Simulation summary

Q: What does r2SCAN give for LuPb2 (space group P6/mmm)?
A: The density is 11.31 g cm⁻³, the signed distance to the hull of all other phases (positive above) is 230 meV/atom, the atomization energy per atom is 3.44 eV/atom and the density of states at the Fermi energy is 0.62 per eV per atom.

Task: estimate the r²SCAN+rVV10 result for Cu2ZnSiSeS3 (space group Cm).
Answer: density 4.46 g cm⁻³, signed distance to the hull of all other phases (positive above) 9 meV/atom and atomization energy per atom 3.95 eV/atom

Task: estimate the PBEsol result for a neutral Sn-site vacancy (VSn) in Sr3AgSn3 (space group C2/m) (Sn-rich).
Answer: formation energy 1.72 eV

Q: What does r²SCAN+rVV10 give for a (310)-oriented surface of bismuth indate (BiInO3) (space group Pna2_1)?
A: The ionization potential (IP) is 5.32 eV.

Q: What does r2SCAN give for a (001)-oriented surface of Y3Co4 (space group Immm)?
A: The γ_surf is 0.86 J/m².

Task: estimate the r2SCAN result for CoNi7Si8 (space group P-1).
Answer: √⟨v_F²⟩ 5.23 10⁵ m/s, ħω_p,a 3.62 eV, plasma frequency along the b axis 3.66 eV and c-axis plasma frequency 4.03 eV

Task: estimate the r²SCAN+rVV10 result for the (100) surface of MgZn2Se2S (space group Cmc21).
Answer: ionization potential (IP) 6.55 eV

Q: What does r2SCAN give for SrEu4O5 (space group I4/m)?
A: The theoretical band gap is 0.00 eV.

Q: What does r2SCAN give for CaMg3Cu (space group Pnma)?
A: The average volume per atom is 23.2 Å³ per atom.

Q: What does r2SCAN give for Ba4PtTi3O12 (space group P3m1)?
A: The shear modulus is 75 GPa and the E is 191 GPa.

Task: estimate the PBEsol result for a (100)-oriented surface of LaPd2Ga (space group Pnma).
Answer: work function φ 2.68 eV

Task: estimate the HSEsol result for Ag7CuMg16Ga8Te32 (space group I-42m).
Answer: magnetic moment per atom 0.00 μB per atom